DFT results

| formula | space group | theory | cell volume per atom [Å³/atom] |
|---|---|---|---|
| Tl$_{2}$CdBr$_{8}$ | #147 | rev-vdW-DF2 | 36.7 |
| TlGaAs$_{2}$ | #31 | r2SCAN+rVV10 | 26.0 |